Simulation summary

When Ga incorporated on the Mg sublattice in tetragonal F₂Mg is calculated with DD-RSH-CAM, the nearest-neighbor Ga-F distance (charge state +1) is 1.88 angstrom, the Ga dopant offset from the lattice site at q = +1 is 0.00 angstrom, the nearest-neighbor Ga-F distance (charge state -1) is 2.28 angstrom and the Ga dopant offset from the lattice site at q = -1 is 0.04 angstrom. When Ga incorporated on the Al sublattice in α-AlF₃ [No. 167] is calculated with HSE (remark: this charge state isn't settled), the nearest-neighbor Ga-F distance (charge state 0) is 1.87 angstrom, the Ga dopant offset from the lattice site at q = 0 is 0.00 angstrom, the nearest-neighbor Ga-F distance (charge state -2) is 2.04 angstrom and the Ga dopant offset from the lattice site at q = -2 is 0.68 angstrom.